DFT results

Crystal	Case	Functional	Remark	ΔBE(O 1s) relative to the O mean in the defect-free film [eV]
amorphous multicomponent oxide with In, Ga and Zn cations in a mole ratio of 2:3:1	O atom (neighbours Ga at 1.82 Å (which has 4 O), In at 2.13 Å (5 O), In at 2.15 Å (6 O); 3.06 Å from the defect) at interstitial H (charge -1; as H on metal; nearest metals In at 1.9 Å, In at 2.0 Å, Ga at 2.7 Å, In at 3.1 Å and Zn at 3.2 Å)	LAK ΔSCF on r2SCAN geometries	not checked against measurements; a learned potential made the glass; usually not the lowest form at this charge; includes a lasting rearrangement of the glass; without the cell's charged background, about 0.2 eV higher per unit of positive charge	-0.26